[PBEsol ΔSCF on r²SCAN+rVV10 geometries] bare Rh(111), Ni atom (in C3NiO3; bonded to 3 C, and to 3 Rh of the surface) of the adsorbed product of the step Ni(CO)4 → Ni(CO)3* + CO*, coverage 1.01 per nm² (remark: not checked against measurements; the product may have lower forms; less sure for a transition metal in a compound): work-function-corrected Ni 2p3/2 binding energy shift vs. Ni with 4 bonded C neighbours in Ni(CO)₄ vapour (Φ of the adsorbate-free surface added) = -3.44 eV
[RPBE ΔSCF on r²SCAN+rVV10 geometries] clean NiSi(010) (Pnma setting, b the shortest axis), surface Ni atom (bonded to 5 Si, and to Ta of the adsorbate; level with the adsorbate-free surface's top heavy atom) beside reacted Ta(NMe2)5 (split into C8H24N4Ta (on Ni and Si) and C2H6N (on Ni and Si)), coverage 0.44 × 10¹⁴ cm⁻² (remark: its lab check passed, but had no case like this; the thin slab distorts; the surface is metastable, as it has a lower form; other products may be lower): Ni 2p3/2 chemical shift referenced to the substrate's own Ni 2p3/2 line = -0.38 eV
[r²SCAN ΔSCF on r²SCAN+rVV10 geometries] Ni(111) (clean surface), surface Ni atom (bonded to 9 Ni, and to S of the adsorbate; 0.1 Å above the adsorbate-free surface's top heavy atom; one of 2 alike) beside reacted EtSH (split into C2H5S (on Ni) and H (on Ni)), coverage 1.20 × 10¹⁴ cm⁻² (remark: its lab check passed, but had no case like this; other products may be lower; about the mean of a spin-split line): Ni 2p3/2 chemical shift referenced to the substrate's own Ni 2p3/2 line = -0.04 eV, Ni 2p3/2 core-level shift excluding final-state screening, relative to the same line of the substrate = -0.27 eV, screening component of the substrate-referenced nickel 2p3/2 binding-energy shift = 0.23 eV